According to r2SCAN meta-GGA, Na2H2I3Br [Fmm2] has a density ρ of 3.719 g/cm^3, an average nearest-neighbour interatomic distance of 2.214 Å, a cell parameter a of 7.834 Å, a b of 10.90 Å, a c-axis length of 10.64 Å and an average Na-site bond length (8 nearest neighbors) of 3.431 Å.
According to r2SCAN meta-GGA, Al2Ta [#65] has a density ρ of 8.168 g/cm^3, an average nearest-neighbour interatomic distance of 2.720 Å, a cell parameter a of 3.912 Å, a b of 12.30 Å, a c-axis length of 3.969 Å and an average Ta-site bond length (12 nearest neighbors) of 2.838 Å.
At the DFT (PBEsol) level, BiGaSSe3 [#1] shows a density ρ of 5.108 g/cm^3, an average nearest-neighbour interatomic distance of 2.369 Å, a cell parameter a of 5.002 Å, a b of 5.862 Å, a c-axis length of 6.699 Å and an average Bi-site bond length (4 nearest neighbors) of 2.814 Å.
According to r2SCAN meta-GGA, Ti2V2NiZn [I-4m2] has a density ρ of 6.336 g/cm^3, an average nearest-neighbour interatomic distance of 2.567 Å, a cell parameter a of 4.277 Å, a c-axis length of 18.44 Å, an average distance from Ti to its 12 nearest neighbors of 2.764 Å and an average distance from V to its 12 nearest neighbors of 2.759 Å.
According to r2SCAN meta-GGA, MoWSi2C4 [P3m1] has a density ρ of 6.941 g/cm^3, an average nearest-neighbour interatomic distance of 1.922 Å, a cell parameter a of 3.097 Å, a c-axis length of 11.06 Å and an average Mo-site bond length (4 nearest neighbors) of 2.044 Å.
At the r2SCAN meta-GGA level, Cd3CaO4 [#47] shows a density ρ of 6.951 g/cm^3, an average nearest-neighbour interatomic distance of 2.357 Å, a cell parameter a of 3.353 Å, a b of 4.735 Å, a c-axis length of 6.641 Å and an average Ca-site bond length (6 nearest neighbors) of 2.364 Å.
At the r2SCAN meta-GGA level, Cu2Sn2AsBiSb2 [#5] shows a density ρ of 6.590 g/cm^3, an average nearest-neighbour interatomic distance of 2.511 Å, a cell parameter a of 12.35 Å, a b of 6.571 Å, a c-axis length of 5.839 Å and a conventional-cell β of 108.5 degrees.
At the r2SCAN meta-GGA level, In2Pt3Mg [#164] shows a density ρ of 13.62 g/cm^3, an average nearest-neighbour interatomic distance of 2.781 Å, a cell parameter a of 4.591 Å, a c-axis length of 5.606 Å and an average Pt-site bond length (8 nearest neighbors) of 2.810 Å.
At the HSE06 hybrid DFT level, ordered Cd0.75Mg0.25S0.75Te0.25 [#160] shows a density ρ of 4.490 g/cm^3, an average nearest-neighbour interatomic distance of 2.545 Å, a cell parameter a of 8.475 Å, a c-axis length of 10.44 Å and an average Mg-site bond length (4 nearest neighbors) of 2.544 Å.
At the DFT (PBEsol) level, HgLiKTe2 [#119] shows a density ρ of 5.553 g/cm^3, an average nearest-neighbour interatomic distance of 3.030 Å, a cell parameter a of 4.494 Å, a c-axis length of 14.86 Å and an average Hg-site bond length (4 nearest neighbors) of 2.854 Å.
According to r2SCAN meta-GGA, Ag2Zr2Ca [#139] has a density ρ of 6.063 g/cm^3, an average nearest-neighbour interatomic distance of 2.911 Å, a cell parameter a of 4.143 Å, a c-axis length of 13.99 Å and an average Ag-site bond length (5 nearest neighbors) of 2.924 Å.
According to DFT (PBEsol), NbHf2C2 [#166] has a density ρ of 11.33 g/cm^3, an average nearest-neighbour interatomic distance of 2.225 Å, a cell parameter a of 3.220 Å, a c-axis length of 23.20 Å and an average Nb-site bond length (6 nearest neighbors) of 2.266 Å.
According to r²SCAN+D3(BJ), Te [Cmmm] (remark: doubtful: the cell's symmetry or starting geometry may have kept it from a lower structure) has a density ρ of 6.674 g/cm^3, an average nearest-neighbour interatomic distance of 3.142 Å, a cell parameter a of 4.361 Å, a b of 4.634 Å, a c-axis length of 3.142 Å and an average distance from the Te site to its first coordination shell of 3.142 Å. As measured, Te (hexagonal-rhombohedral, metallic, P3121) has a density of 6.24 g/cm³.
At the r2SCAN meta-GGA level, beta-SrBr2 [Fm-3m] (remark: doubtful: two programs disagree under PBEsol) shows a density ρ of 4.039 g/cm^3. Experimentally, SrBr2 (P4/n) has a density of 4216 kg/m³ (297 K).
According to r2SCAN meta-GGA, Ga5IrSc [#123] has a density ρ of 8.185 g/cm^3, an average nearest-neighbour interatomic distance of 2.621 Å, a cell parameter a of 4.234 Å, a c-axis length of 6.631 Å and an average Ir-site bond length (8 nearest neighbors) of 2.518 Å.
According to DFT (PBEsol), CdCl3 [#5] has a density ρ of 2.822 g/cm^3, an average nearest-neighbour interatomic distance of 2.392 Å, a cell parameter a of 11.81 Å, a b of 6.112 Å, a c-axis length of 8.659 Å and a conventional-cell β of 124.5 degrees.
At the r2SCAN meta-GGA level, NiSi [P63/mmc] shows a density ρ of 4.780 g/cm^3, an average nearest-neighbour interatomic distance of 2.228 Å, a cell parameter a of 3.953 Å, a c-axis length of 4.457 Å and a smallest separation between any nickel atom and another atom of 2.228 Å. In experiments on NiSi (orthorhombic, Pnma), the density is 5.97 g/cm³ (calculated from X-ray lattice constants).
According to r2SCAN meta-GGA, RbIBr2 [#194] has a density ρ of 2.821 g/cm^3, an average nearest-neighbour interatomic distance of 2.917 Å, a cell parameter a of 5.595 Å, a c-axis length of 16.16 Å and an average Rb-site bond length (6 nearest neighbors) of 3.487 Å. In the lab, RbIBr2 (phase not stated) shows a density of 3.84 g/cm³.
At the r2SCAN meta-GGA level, RbIF6 [#148] shows a density ρ of 4.015 g/cm^3, an average nearest-neighbour interatomic distance of 2.119 Å, a cell parameter a of 7.731 Å, a c-axis length of 7.822 Å and an average Rb-site bond length (12 nearest neighbors) of 3.055 Å.
According to DFT (PBEsol), InBiTe3 [#11] has a density ρ of 6.891 g/cm^3, an average nearest-neighbour interatomic distance of 2.864 Å, a cell parameter a of 7.311 Å, a b of 4.447 Å, a c-axis length of 10.48 Å and a conventional-cell β of 91.88 degrees.
At the HSE06 hybrid DFT level, BeB2C2 [#58] shows a density ρ of 2.441 g/cm^3, an average nearest-neighbour interatomic distance of 1.648 Å, a cell parameter a of 4.607 Å, a b of 6.033 Å, a c-axis length of 2.675 Å and an average Be-site bond length (12 nearest neighbors) of 2.156 Å.
At the r²SCAN+rVV10 level, PbSnSi2Te6 [#149] shows a density ρ of 5.826 g/cm^3, an average nearest-neighbour interatomic distance of 2.598 Å, a cell parameter a of 7.179 Å, a c-axis length of 7.329 Å, an average distance from Sn to its 6 nearest neighbors of 3.018 Å and an average distance from Pb to its 6 nearest neighbors of 3.207 Å.
At the r2SCAN meta-GGA level, ordered Rb0.5Na0.5O3 [#12] shows a density ρ of 2.816 g/cm^3, an average nearest-neighbour interatomic distance of 1.616 Å, a cell parameter a of 6.825 Å, a b of 5.428 Å, a c-axis length of 6.533 Å and a conventional-cell β of 94.86 degrees.
At the r2SCAN meta-GGA level, ordered NaBr0.75Cl0.25 [#221] shows a density ρ of 3.044 g/cm^3, an average nearest-neighbour interatomic distance of 2.925 Å, a cell parameter a of 5.851 Å, an average distance from Br to its 6 nearest neighbors of 2.925 Å and an average distance from Cl to its 6 nearest neighbors of 2.925 Å.